Calculated properties

Q: What does HSE06 give for a Ca-on-Zn substitution in Ba$_2$ZnTe$_2$F$_2$ [P$\bar{4}$m2] (1 in every 4 substituted)?
A: The theoretical max. energy gap near E$_F$ is 2.507 eV and the theoretical ε(lowest unoccupied) − ε(highest occupied) is 2.507 eV.

Q: What does r2SCAN+D3(BJ) give for V substituting for Ga in GaS [R-3m] (1 in 14)?
A: The a-axis length is 3.597 Å, the unit cell dimension c is 23.19 Å, the mean dopant-site bond length (CN = 4) is 2.369 Å and the atomic volume change ΔΩ/Ω$_0$ is 0.355 %.

Task: estimate the PBEsol result for a Sr-on-Ca substitution (next to 6 Au and 2 Pd) in Ca$_6$PdAu$_5$ [C2/m] (1 in every 18 substituted).
Answer: substitutional energy 0.25 eV

Q: What does SevenNet-0 (machine-learned potential) give for a neutral Mo-on-Rh antisite in WMoRuRh [Pmmm] (32-atom cell, from the pure elements)?
A: The formation energy is 0.80 eV.

Q: What does N12-SX give for a (100)-oriented RbNa$_2$H$_3$ surface [Immm] (film thickness 7.6 Å)?
A: The E$_{vac}$ − E$_{CBM}$ is 1.05 eV.

Task: estimate the r2SCAN result for neutral interstitial B in YPd$_6$Cu$_6$ [C2/m] (26-atom simulation cell).
Answer: largest atomic shift in the host crystal 0.379 Å

Task: estimate the r2SCAN result for a thin film exposing the (11$\bar{2}$0) face of SrHgO$_2$ (thickness of about 12 Å, with substitution of the outermost Hg by Mg).
Answer: E$_{vac}$ − E$_{CBM}$ 1.95 eV

Q: What does r2SCAN give for a Pt-on-Pd substitution in B2 PdAl [Pm$\bar{3}$m] (1 in every 16 substituted)?
A: The a-axis length is 3.052 Å, the mean dopant-site bond length (CN = 8) is 2.641 Å and the atomic volume change ΔΩ/Ω$_0$ is 0.077 %.

Task: estimate the r2SCAN+D3(BJ)-ATM+SOC result for LaPt4Ag [F-43m].
Answer: density of states within about 0.4 eV of the Fermi energy 0.567 states/eV per atom

Q: What does r2SCAN give for a (100)-oriented perovskite InCrO$_3$ surface (film thickness 8.0 Å) (remark: not the ground state)?
A: The maximum atom-resolved spin moment is 2.546 μ_B.

Q: What does r2SCAN+rVV10 give for a neutral Ti vacancy defect (next to 2 C and 4 N) in Ti$_4$CrCN$_4$ [C2/m] (30-atom simulation cell) (remark: not the ground state)?
A: The electron spin polarization in an energy window around E$_F$ is -3.20 %, the net spin magnetic moment per cell is 6.575 μ_B and the maximum atom-resolved spin moment is 2.362 μ_B.

Task: estimate the PBEsol result for a (010)-oriented TiPt$_2$ surface [Immm] (film thickness 11.3 Å).
Answer: density of states within about 0.2 eV of the Fermi energy 0.865 states/eV per atom

Task: estimate the rev-vdW-DF2 result for an Ir-on-Ag substitution in L1₂-ordered Pt$_3$Ag (1 in every 8 substituted).
Answer: density of states within about 0.4 eV of the Fermi energy 0.988 states/eV per atom

Task: estimate the HSE06 result for a neutral N vacancy in Ga2NP [P-4m2] (32-atom cell, from the pure elements) (remark: doubtful: it includes the strain energy of another functional's geometry).
Answer: formation energy 3.03 eV

Q: What does PBEsol give for Al substituting for Sn in Pd8AuSn2 [P-1] (1 in 6)?
A: The substitutional energy is -0.66 eV.

Q: What does PBEsol give for a (101)-oriented BaScSi surface [P4/nmm] (film thickness 8.0 Å)?
A: The vacuum work function is 3.55 eV.

Task: estimate the HSE06 result for a thin film exposing the (111) face of K$_2$TcCl$_6$ (thickness of about 11 Å, with substitution of the outermost K by Ag).
Answer: density of states within about 0.2 eV of the Fermi energy 0.607 states/eV per atom

Q: What does r2SCAN give for the neutral Al self-interstitial in Ga$_3$Al$_3$As$_4$Sb$_2$ [Pmm2] (24-atom simulation cell)?
A: The largest atomic shift in the host crystal is 0.232 Å.

Q: What does r2SCAN give for Cu$_4$MnTeSe$_3$ [Cm]?
A: The average volume per atom is 20.4 Å³/atom.

Task: estimate the HSE06 result for CaLa$_2$ZrO$_6$ [P2$_1$/c].
Answer: theoretical min. direct gap 6.195 eV

Task: estimate the vdW-DF-cx result for HfCrP [Pnma].
Answer: net magnetization 0.28 μ_B/atom

Q: What does r2SCAN+D3(BJ) give for an In-on-Y substitution in SrY$_2$O$_4$ [Fd$\bar{3}$m] (1 in every 8 substituted)?
A: The substitutional energy is 5.26 eV.

Task: estimate the SevenNet-l3i5 (machine-learned potential) result for the (010) surface of In5As2Sb3 [Cm] (4.5 Å film).
Answer: surface formation energy 0.29 J/m²

Task: estimate the r2SCAN result for Mn$_4$Co$_3$Ni [I4/mmm].
Answer: density of states within about 0.2 eV of the Fermi energy 0.699 states/eV per atom, electron spin polarization in an energy window around E$_F$ 84.42 % and maximum atom-resolved spin moment 3.284 μ_B

Q: What does r2SCAN give for a K-on-Li substitution in LiO$_8$ [P$\bar{1}$] (1 in every 4 substituted) (remark: doubtful: the average over energy may be far from the value at the Fermi level itself, and can even change the other way)?
A: The density of states within about 0.4 eV of the Fermi energy is 0.284 states/eV per atom.

Task: estimate the r2SCAN result for the (010) surface of Ba2PtAuAl4 [Amm2] (8.5 Å film).
Answer: mean distance to the closest neighbouring atom 2.697 Å, slab thickness between the outermost nuclei 6.606 Å and shortest interatomic contact 2.474 Å

Q: What does r2SCAN give for a P-on-Te substitution (site 2 of 2) in RbTe [P$\bar{6}$2m] (1 in every 18 substituted) (remark: doubtful: the moment doesn't fit the electron count, so bands are partly filled on this k-mesh)?
A: The theoretical ε(lowest unoccupied) − ε(highest occupied) is 0.000 eV.

Task: estimate the HSE06 result for a Te-on-As substitution (site 1 of 2) in Ga$_5$As$_3$Se$_3$ [Pmm2] (1 in every 12 substituted).
Answer: theoretical max. energy gap near E$_F$ 1.134 eV and theoretical ε(lowest unoccupied) − ε(highest occupied) 0.000 eV
In the lab, undoped Ga2.5As1.5Se1.5 (alloy, sphalerite, F-43m) shows a band gap of 1.6 eV (conductivity and Hall vs temperature).

Q: What does AM05 give for a Ca-on-Na substitution in NaLi$_2$CrO$_4$ [I$\bar{4}$2m] (1 in every 4 substituted)?
A: The net spin magnetic moment per cell is 5 μ_B and the maximum atom-resolved spin moment is 1.215 μ_B.

Q: What does HSE06 give for Ba2Sr2SnS5 [Cm]?
A: The strong-absorption onset (α = 10 μm⁻¹) is 2.208 eV, the index of refraction n for 589 nm light is 3.103, the index of refraction n for 193 nm light is 2.087 and the k at 193 nm is 1.190.

Q: What does PET-OMat-S (machine-learned potential) give for a Zn-on-In substitution in a sheet of InGeS$_3$ (1 in every 8 substituted)?
A: The substitutional energy is 0.59 eV.

Q: What does HSE06 give for a (110)-oriented Zr$_4$AuAg surface [P4/mmm] (film thickness 6.9 Å) (remark: doubtful: it includes the strain energy of another functional's geometry)?
A: The surface formation energy is 1.90 J/m².